| Formula | System | Functional | Remark | Result |
|---|---|---|---|---|
| aqueous cleavage of the Si-O bond of Si(CH3)3-OSi(OH)3 (a cluster model of a silylated oxide or low-k film) by HF with HCl | 3 extra explicit H2O, [preassociated etchant] = 1 M, direct route, no adduct | LC-ωPBE-D3(BJ)/SMD//B3LYP-D4 | this method missed its lab check | G_rel of the reactant complex (RC) at 25 °C, with the infinitely separated reactants set to zero 14.9 kJ/mol; ΔG(25 °C) for separated reactants → TS (Si–O cleavage with Si–F formation and 2 H transfers) 95.3 kJ/mol; Gibbs free energy change from the separated reactants to the product complex at 25 °C 16.9 kJ/mol |
| oxidation of the Ge–Si bond in the SiGe cluster model Ge(SiH3)F2-SiH3 by H2O2 in aqueous solution | explicit solvation by 3 extra waters, 1 molar etchant, oxidation in more than one elementary step | ωB97M-V/SMD//B3LYP-D4 | this method missed its lab check | G_rel of the reactant complex (RC) at 25 °C, with the infinitely separated reactants set to zero 22.6 kJ/mol; Gibbs energy of the first transition state relative to the separated reactants (Si-O forms, Ge-Si breaks and H transfer, 25 °C) 52.4 kJ/mol; G_INT − ΣG(isolated reactants) at 25 °C for the bond-broken intermediate with the vacated site unoccupied 29.7 kJ/mol; Gibbs energy of the second transition state relative to the separated reactants (Ge-O forms, O-O breaks and H transfer, 25 °C) 74.1 kJ/mol |
| the aqueous cleavage of the Si-O bond of SiF3-OSi(OH)3 (a cluster model of SiO2) by F⁻ | 3 further explicit waters, etchant at 1 mol/L, associative path | DLPNO-CCSD(T)/CBS//B3LYP-D4 plus ωB97M-V/SMD solvation | this method missed its lab check | G_rel of the reactant complex (RC) at 25 °C, with the infinitely separated reactants set to zero 21.3 kJ/mol; Gibbs free energy of the first intermediate (adduct) relative to the separated reactants at 25 °C -36.7 kJ/mol; Gibbs energy at 25 °C of the second transition state, where the silicon–oxygen bond forms, referenced to infinitely separated reactants -6.9 kJ/mol; G(INT2, adduct) − G(separated reactants) at 25 °C -21.7 kJ/mol; ΔG(separated reactants → TS3) at 25 °C with 3 H transfers in TS3 20.3 kJ/mol; Int3 adduct free energy vs. free reactants (25 °C) -1.7 kJ/mol |
| the aqueous oxidation of the Ge-Si bond of Ge(SiH3)(OH)2-SiH3 (a cluster model of SiGe) by H2O2 with H3O⁺ | 3 further explicit waters, etchant at 1 mol/L, its parts already together, multistep oxidation | LC-ωPBE-D3(BJ)/SMD//B3LYP-D4 | this method missed its lab check | G_rel of the reactant complex (RC) at 25 °C, with the infinitely separated reactants set to zero 3.6 kJ/mol; free energy of INT1 (bond still intact) relative to isolated reactants at 25 °C 75.7 kJ/mol; Gibbs free energy change ΔG on going from the separated reactants to the second TS (Ge–Si scission) at 25 °C 101.8 kJ/mol; second-intermediate free energy ΔG measured from the separate reactants at 25 °C (bond ruptured, nothing bound in its place) 32.0 kJ/mol; Gibbs energy of the third transition state relative to the separated reactants (Ge-O forms, O-O breaks and 2 H transfers, 25 °C) 101.8 kJ/mol; Gibbs free energy change from the separated reactants to the product complex at 25 °C -447.9 kJ/mol |
| oxidation of SiH(GeH3)2-SiH3 (a cluster analogue of SiGe) at its Si-Si linkage by H2O2 in aqueous media | single-step oxidation in 1 M etchant, 3 extra water molecules treated explicitly | PBE0-D3(BJ)/SMD//B3LYP-D4 | this method missed its lab check | G_rel of the reactant complex (RC) at 25 °C, with the infinitely separated reactants set to zero 27.8 kJ/mol; Gibbs energy of the transition state relative to the separated reactants (2 Si-O bonds form, Si-Si breaks, O-O breaks and 4 H transfers, 25 °C) 119.8 kJ/mol; Gibbs free energy change from the separated reactants to the product complex at 25 °C -431.5 kJ/mol |
| aqueous cleavage of the Si-H bond of Si(AsH2)(SiH3)(OH)-H (a cluster model of silicon with arsenic) by water | associative mechanism, in pure water, 3 extra water molecules treated explicitly | LC-ωPBE-D3(BJ)/SMD//B3LYP-D4 | this method missed its lab check | G_rel of the reactant complex (RC) at 25 °C, with the infinitely separated reactants set to zero 13.9 kJ/mol; ΔG(separated reactants → TS1) for Si-O formation with 2 H transfers at 25 °C 96.7 kJ/mol; ΔG(INT) vs. separated reactants (adduct, 25 °C) 95.1 kJ/mol; ΔG(separated reactants → TS2) for Si–H bond cleavage with transfer of H at 25 °C 99.0 kJ/mol; Gibbs free energy change from the separated reactants to the product complex at 25 °C -66.0 kJ/mol |
| HF attack on Si(OH)F2-CH2SiH3 (a cluster representing SiC or SiCO) in water leading to Si–C cleavage | associative attack at 1 molar etchant, with 3 more water molecules included explicitly | ωB97M-V/C-PCM//B3LYP-D4 | this method missed its lab check | G_rel of the reactant complex (RC) at 25 °C, with the infinitely separated reactants set to zero 24.7 kJ/mol; ΔG(separated reactants → TS1) for Si-F formation with 2 H transfers at 25 °C 50.7 kJ/mol; ΔG(INT) vs. separated reactants (adduct, 25 °C) 27.0 kJ/mol; ΔG‡(TS2) with respect to the separated reactants for Si–C scission with H transfer at 25 °C 152.9 kJ/mol; Gibbs free energy change from the separated reactants to the product complex at 25 °C -42.6 kJ/mol |
| the aqueous cleavage of the Si-Si bond of Si(SiH3)(PH2)(OH)-SiH3 (a cluster model of silicon with phosphorus) by HF | 3 further explicit waters, etchant at 1 mol/L, associative path | LC-ωPBE-D3(BJ)/SMD//B3LYP-D4 | this method missed its lab check | G_rel of the reactant complex (RC) at 25 °C, with the infinitely separated reactants set to zero 23.6 kJ/mol; ΔG(separated reactants → TS1) for Si-F formation with 2 H transfers at 25 °C 63.4 kJ/mol; ΔG(INT) vs. separated reactants (adduct, 25 °C) 53.4 kJ/mol; free energy of the second transition state (Si–Si bond breaking, 2 hydrogen transfers) with respect to the isolated reactants at 25 °C 109.8 kJ/mol; Gibbs free energy change from the separated reactants to the product complex at 25 °C -78.4 kJ/mol |
| HF-induced Si–N bond scission at the SiF2-NH unit of the silicon nitride model ring SiF2NH(SiH2NH)2 in water | associative attack at 1 molar etchant, with 3 more water molecules included explicitly | LC-ωPBE-D3(BJ)/SMD//B3LYP-D4 | this method missed its lab check | G_rel of the reactant complex (RC) at 25 °C, with the infinitely separated reactants set to zero 30.1 kJ/mol; Gibbs energy of activation for TS1 measured from the separated reactants (Si-F formation and H transfer, 25 °C) 52.8 kJ/mol; Gibbs free energy of the first intermediate (adduct) relative to the separated reactants at 25 °C 13.8 kJ/mol; TS2 free energy vs. free reactants (2 H transfers, 25 °C) 32.5 kJ/mol; G(INT2, adduct) − G(separated reactants) at 25 °C -12.2 kJ/mol; relative Gibbs energy of the third transition state (Si-O bond formation, 25 °C, separated reactants = 0) 10.7 kJ/mol |
| oxidative attack of aqueous H2O2, together with HF, on the Ge–Si bond of the SiGe model cluster Ge(SiH3)(OH)2-SiH3 | 3 more explicit waters, c(etchant) = 1 mol/L, etchant preassembled, oxidation in multiple steps | ωB97M-V/C-PCM//B3LYP-D4 | this method missed its lab check | G_rel of the reactant complex (RC) at 25 °C, with the infinitely separated reactants set to zero 21.8 kJ/mol; ΔG(separated reactants → TS1) for Ge-F formation with 2 H transfers at 25 °C 45.4 kJ/mol; Gibbs free energy of the first intermediate (adduct) relative to the separated reactants at 25 °C 39.9 kJ/mol; Gibbs energy of the second transition state relative to the separated reactants (Si-F forms and Ge-F breaks, 25 °C) 62.1 kJ/mol; Gibbs energy of the second intermediate relative to the separated reactants (with the bond whole, 25 °C) 50.6 kJ/mol; Gibbs free energy change from the isolated reactants to the third transition state (coupled Ge-Si cleavage and H transfer) at 25 °C 62.5 kJ/mol |
| wet-etch step in which H3PO4 in water breaks the Ge-O bond of Ge(OH)2F-OSiH3 (cluster model of the oxide formed on SiGe) | associative attack at 1 molar etchant, with 3 more water molecules included explicitly | ωB97M-V/SMD//B3LYP-D4 | this method missed its lab check | G_rel of the reactant complex (RC) at 25 °C, with the infinitely separated reactants set to zero 17.3 kJ/mol; ΔG of TS1 for Ge-O bond formation at 25 °C with respect to the separate reactants 23.5 kJ/mol; Gibbs free energy of the first intermediate (adduct) relative to the separated reactants at 25 °C 0.9 kJ/mol; G_rel of the 2nd TS (H transfer, 25 °C, reference: reactants at infinite separation) 18.9 kJ/mol; G(INT2, adduct) − G(separated reactants) at 25 °C 18.2 kJ/mol; relative Gibbs energy of TS3 (Ge-O scission, 25 °C, separated reactants = 0) 49.5 kJ/mol |
| Ga–P bond cleavage in GaCl2(H2O)-PH2 (a cluster model of GaP) by OH⁻ in aqueous solution | explicit solvation by 3 extra waters, 1 molar etchant, hydrolytic mechanism | ωB97M-V/C-PCM//B3LYP-D4 | this method missed its lab check; includes the metal's uptake of water; the metal may hold too few waters | G_rel of the reactant complex (RC) at 25 °C, with the infinitely separated reactants set to zero -80.8 kJ/mol; Gibbs energy at 25 °C of the activated complex (forming Ga···O, breaking Ga···P, transfer of H) minus that of the isolated reactants 25.3 kJ/mol; Gibbs free energy change from the separated reactants to the product complex at 25 °C -88.0 kJ/mol |
| cleavage of the Si–Si bond in the Si cluster model SiH2F-SiH3 by aqueous OH⁻ | associative attack at 1 molar etchant, with 3 more water molecules included explicitly | ωB97M-V/C-PCM//B3LYP-D4 | this method missed its lab check | G_rel of the reactant complex (RC) at 25 °C, with the infinitely separated reactants set to zero 38.5 kJ/mol; Gibbs free energy of the first intermediate (adduct) relative to the separated reactants at 25 °C -25.9 kJ/mol; free energy of the Si–Si cleavage transition state TS2 at 25 °C relative to the reactants at infinite separation -11.3 kJ/mol; Gibbs free energy of the second intermediate (bond cleaved, new group on the central atom) relative to the separated reactants at 25 °C -17.2 kJ/mol; Gibbs free energy change from the separated reactants to the product complex at 25 °C -126.4 kJ/mol |
| aqueous cleavage of the Si-O bond of Si(CH2NH2)(OH)2-OSiH3 (a cluster model of a low-k film or a silane's monolayer) by water | associative mechanism, in pure water, 3 extra water molecules treated explicitly | LC-ωPBE-D3(BJ)/SMD//B3LYP-D4 | this method missed its lab check | G_rel of the reactant complex (RC) at 25 °C, with the infinitely separated reactants set to zero -22.0 kJ/mol; Gibbs energy of activation for TS1 measured from the separated reactants (Si-O formation and H transfer, 25 °C) 31.6 kJ/mol; ΔG(INT) vs. separated reactants (adduct, 25 °C) -5.7 kJ/mol; Gibbs free energy change ΔG on going from the separated reactants to the second TS (Si–O scission) at 25 °C 21.2 kJ/mol; Gibbs free energy change from the separated reactants to the product complex at 25 °C -16.1 kJ/mol |
| the aqueous cleavage of the Ti-O bond of Ti(OH)3-OTi(OH)3 (a cluster model of TiO2) by HF with H3O⁺ | 3 further explicit waters, etchant at 1 mol/L, its parts already together, a path on which the metal first binds the new group | r2SCAN-D4/SMD//B3LYP-D4 | this method missed its lab check; includes the metal's uptake of water; the metal may hold too few waters; forms with a further bridge, which can be much lower, were left out | G_rel of the reactant complex (RC) at 25 °C, with the infinitely separated reactants set to zero -23.5 kJ/mol; Gibbs energy of activation for TS1 measured from the separated reactants (Ti-F formation and H transfer, 25 °C) -19.4 kJ/mol; Gibbs energy change at 25 °C from the separated reactants to the first intermediate (bond uncleaved, metal bearing a new group other than water) -61.1 kJ/mol; G_rel of the 2nd TS (H transfer, 25 °C, reference: reactants at infinite separation) -25.5 kJ/mol; relative free energy of the bond-intact second intermediate bearing a new non-aqua ligand on the metal (25 °C, sum of isolated reactants set to zero) -31.1 kJ/mol; relative Gibbs energy of TS3 (Ti-O scission, 25 °C, separated reactants = 0) -12.4 kJ/mol |
| aqueous cleavage of the Si-O bond of SiF2-O in the ring SiF2O(SiH2O)3 (a cluster model of SiO2) by OH⁻ | associative attack at 1 molar etchant, with 3 more water molecules included explicitly | r2SCAN-D4/SMD//B3LYP-D4 | this method missed its lab check | G_rel of the reactant complex (RC) at 25 °C, with the infinitely separated reactants set to zero 24.8 kJ/mol; Gibbs energy of activation for TS1 measured from the separated reactants (Si-O formation and H transfer, 25 °C) 34.3 kJ/mol; ΔG(INT) vs. separated reactants (adduct, 25 °C) -57.5 kJ/mol; Gibbs free energy change ΔG on going from the separated reactants to the second TS (Si–O scission) at 25 °C -1.9 kJ/mol; Gibbs free energy change from the separated reactants to the product complex at 25 °C -51.3 kJ/mol |